Task: estimate the transition-state theory on rev-vdW-DF2//r2SCAN+rVV10 (no better than guessing on published processes) result for the initial uptake of MoOCl4 with no inhibitor on bare Mo(110) versus amorphous HfO2 with 6.7 F per nm² (precursor at 10 Pa) (remark: this method missed its lab check on sticking probabilities; first steps on ideal surfaces, not a film's selectivity; one patch of a glass that a learned potential made; the limits are for a further step that takes 1 s or no time; the slab has a lower form; this approach missed its lab check on selectivity; uptake on Mo(110) may be too high; uptake on fluorinated HfO2 may be too low).
Answer: lower-bound estimate of lg[R(Mo(110))/R(fluorinated HfO2)], T = 400 °C 3.2, lower-bound estimate of lg[R(Mo(110))/R(fluorinated HfO2)], T = 550 °C 3.4, upper bound on log10 of the ratio of the uptake rate on Mo(110) to that on fluorinated HfO2 at 400 °C 6.2 and upper bound on log10 of the ratio of the uptake rate on Mo(110) to that on fluorinated HfO2 at 550 °C 8.1